Pt₄UB (P6/mmm, no. 191) ((112̄0) biaxial strain, ε∥ = +1.5%, ε⊥ = 0) was studied in PBEsol, where its density of electronic states g(E) within roughly 0.4 eV on either side of the Fermi level equals 1.428 states/eV per atom, its degree of spin polarisation around EF equals 74.49 %, its highest spin moment of any atom equals 2.110 Bohr magnetons, its strain energy per atom equals 10.53 meV atom⁻¹ and its avg. in-plane stress (+ = tension) equals 6.915 GPa.
Within MS0, Re₂WNbTe₈ (Pmm2, no. 25) is found to have a density of electronic states g(E) within roughly 0.4 eV on either side of the Fermi level of 0.491 states/eV per atom.
Sn₈Ge₇Si (P3m1, no. 156) ((112̄0) in-plane biaxial strain of +0.5%) was studied in PBEsol, where its density of electronic states g(E) within roughly 0.4 eV on either side of the Fermi level equals 0.161 states/eV per atom, its strain energy per atom equals 0.356 meV atom⁻¹ and its avg. in-plane stress (+ = tension) equals 0.472 GPa.
HgEu (Pm3̄m, no. 221) (relaxed from Pnma) was studied in mBEEF (remark: doubtful), where its density of electronic states g(E) within roughly 0.4 eV on either side of the Fermi level equals 1.993 states/eV per atom.
NiPtRu₄ (Pm, no. 6) was studied in PBEsol, where its density of electronic states g(E) within roughly 0.4 eV on either side of the Fermi level equals 1.162 states/eV per atom.
Within PBEsol, VTaRu₂O₈ (Imm2, no. 44) ((010) in-plane biaxial strain of -1.2%) is found to have a density of electronic states g(E) within roughly 0.4 eV on either side of the Fermi level of 0.411 states/eV per atom, a strain energy per atom of 5.891 meV atom⁻¹ and an avg. in-plane stress (+ = tension) of -7.819 GPa.
Pd3Ni3Ag2AuSn6 (R3) (+2% biaxial strain in the (10-10) plane, other dimensions held) was studied in r2SCAN+SOC, where its density of electronic states g(E) within roughly 0.4 eV on either side of the Fermi level equals 0.354 states/eV per atom.
Within HSE06, Cr₁₀WMn (P1̄, no. 2) is found to have a density of electronic states g(E) within roughly 0.4 eV on either side of the Fermi level of 0.496 states/eV per atom.
GaHf₄O₈ (F4̄3m, no. 216) ((001) in-plane biaxial strain of -0.5%) was studied in r²SCAN, where its density of electronic states g(E) within roughly 0.4 eV on either side of the Fermi level equals 0.227 states/eV per atom, its strain energy per atom equals 0.294 meV atom⁻¹ and its avg. in-plane stress (+ = tension) equals -0.608 GPa.
Within PBEsol, Al₈Fe₄La (I4/mmm, no. 139) (FM) is found to have a density of electronic states g(E) within roughly 0.4 eV on either side of the Fermi level of 0.628 states/eV per atom, a degree of spin polarisation around EF of -33.18 % and a highest spin moment of any atom of 1.490 Bohr magnetons.
Within AM05, Al₆Ir₅ (Immm, no. 71) is found to have a density of electronic states g(E) within roughly 0.4 eV on either side of the Fermi level of 0.259 states/eV per atom.
PtTaSe₄ (P3̄m1, no. 164) (ordered P3̄m1 structure with 0% unlike-atom pairs) was studied in rev-vdW-DF2, where its density of electronic states g(E) within roughly 0.4 eV on either side of the Fermi level equals 0.344 states/eV per atom.
C₁₄H₁₀N₄Se₄ (P1̄, no. 2) (P = 1 GPa) was studied in rVV10, where its density of electronic states g(E) within roughly 0.4 eV on either side of the Fermi level equals 0.131 states/eV per atom.
Within PBEsol, Bi₂La (Pnma, no. 62) is found to have a density of electronic states g(E) within roughly 0.4 eV on either side of the Fermi level of 0.514 states/eV per atom and a total-energy difference E − E_Cmcm of 15.09 meV atom⁻¹.
Within r²SCAN, SnIr (Pm3̄m, no. 221) is found to have a density of electronic states g(E) within roughly 0.4 eV on either side of the Fermi level of 0.847 states/eV per atom and a total-energy difference E − E_Cmcm of 400.3 meV atom⁻¹.
NbCo6Si5 (Cmmm) (at 6 GPa) was studied in HISS, where its density of electronic states g(E) within roughly 0.4 eV on either side of the Fermi level equals 0.230 states/eV per atom.
Within LDA, ReWNb₂S₈ (Pmm2, no. 25) (in the Nb₂WReSe₈ lattice) is found to have a density of electronic states g(E) within roughly 0.4 eV on either side of the Fermi level of 0.500 states/eV per atom and a highest spin moment of any atom of 0.000 Bohr magnetons.
HfWO4 (I41md) was studied in r²SCAN, where its density of electronic states g(E) within roughly 0.4 eV on either side of the Fermi level equals 0.369 states/eV per atom.
In2B2PSb3 (R3m) was studied in r²SCAN, where its density of electronic states g(E) within roughly 0.4 eV on either side of the Fermi level equals 0.328 states/eV per atom.
Experimentally, unstrained Fe2O3 (α, corundum, R-3c) has an ordered moment of 5 μB (for Fe). Within r2SCAN-L, Rh2O3(II)-type iron(III) oxide (uniaxial [100] strain of +1%) is found to have a density of electronic states g(E) within roughly 0.4 eV on either side of the Fermi level of 0.785 states/eV per atom, a degree of spin polarisation around EF of -11.61 % and a highest spin moment of any atom of 3.984 Bohr magnetons.
Within r²SCAN, Mn₅B₂ (C2/c, no. 15) (in the Mn₅C₂ lattice) is found to have a density of electronic states g(E) within roughly 0.4 eV on either side of the Fermi level of 1.007 states/eV per atom.
Within HLE17, Mg4Sc6HfZr (I4/mmm) (-2% biaxial strain in the (001) plane) is found to have a density of electronic states g(E) within roughly 0.4 eV on either side of the Fermi level of 1.262 states/eV per atom.
Within r2SCAN+D3(BJ), C₉H₇Sb₃ (P1̄, no. 2) is found to have a density of electronic states g(E) within roughly 0.4 eV on either side of the Fermi level of 0.115 states/eV per atom.
Within PBEsol, AlZn₂AgLa₄ (C2/m, no. 12) (C2/m-ordered) is found to have a density of electronic states g(E) within roughly 0.4 eV on either side of the Fermi level of 0.926 states/eV per atom and an E − E(R3̄m ordering) of -0.050 meV atom⁻¹.
Within r2SCAN+rVV10, Al₂Cu₆CoRh₃ (Cm, no. 8) is found to have a density of electronic states g(E) within roughly 0.4 eV on either side of the Fermi level of 0.434 states/eV per atom, a degree of spin polarisation around EF of -18.48 % and a highest spin moment of any atom of 2.155 Bohr magnetons.
Ni6Au2SnPb11 (Pm) was studied in r2SCAN+rVV10, where its density of electronic states g(E) within roughly 0.4 eV on either side of the Fermi level equals 0.457 states/eV per atom.
Al₇Cu₂Ni₅ (Cmmm, no. 65) was studied in OFR2, where its density of electronic states g(E) within roughly 0.4 eV on either side of the Fermi level equals 0.319 states/eV per atom.
HfZr3STe7 (P3m1) (at 6 GPa) was studied in HSE06+D3(BJ), where its density of electronic states g(E) within roughly 0.4 eV on either side of the Fermi level equals 0.223 states/eV per atom.
Within HSE06, tetragonal bilayer strontium ruthenate is found to have a density of electronic states g(E) within roughly 0.4 eV on either side of the Fermi level of 0.179 states/eV per atom, a degree of spin polarisation around EF of -95.89 % and a highest spin moment of any atom of 1.261 Bohr magnetons.
AlTiB₄ (P6/mmm, no. 191) ((112̄0) in-plane biaxial strain of +3%) was studied in rMS-RPBEl, where its density of electronic states g(E) within roughly 0.4 eV on either side of the Fermi level equals 0.212 states/eV per atom.
Hf2Te (C2/m) (+1% biaxial strain in the (001) plane) was studied in PBEsol, where its density of electronic states g(E) within roughly 0.4 eV on either side of the Fermi level equals 0.742 states/eV per atom, its strain energy per atom equals 2.082 meV atom⁻¹ and its avg. in-plane stress (+ = tension) equals 1.551 GPa.
Within WC, Co₆Hf₃B₃Si₂Ge (Fmm2, no. 42) is found to have a density of electronic states g(E) within roughly 0.4 eV on either side of the Fermi level of 0.528 states/eV per atom.